First-principles data

According to GGA-PBEsol, the (110) facet of MnWTa2 (space group Fm-3m) (6.6 Å film) has a surface energy per unit area of 3.2 J m⁻².